First-principles data

r²SCAN gives cubic calcium fluoride (CaF₂) (Fm3̄m) (fluorite structure, (001)[100] shear, other stress components relaxed) (remark: past the first instability in r2SCAN) a separation of the calcium–fluorine neighbours most extended by the load when sheared to 45.5% strain of 2.783 angstrom and a separation of the calcium–fluorine neighbours most extended by the load when sheared to 49% strain of 2.830 angstrom.
r²SCAN+rVV10 predicts that one HCl molecule in densified glassy SiO₂ (energetically preferred site in one glass model, centered 2.9 Å from the nearest atom of the unperturbed network, closest approach H–O at 2.03 Å, guest at rest) (remark: the glass is a bond-switching model; for the intact gas, which may also react with the glass) has a highest harmonic normal-mode frequency of the gas species with the glass network fixed of 2800 cm^-1, a 2nd highest harmonic normal-mode frequency of the gas species with the glass network fixed of 390 cm^-1, an ω_harm of the guest (3rd highest mode, fixed host) of 340 cm^-1, an ω_harm of the guest (4th highest mode, fixed host) of 130 cm^-1, an ω_harm of the guest (5th highest mode, fixed host) of 90 cm^-1 and an ω_harm of the guest (6th highest mode, fixed host) of 70 cm^-1.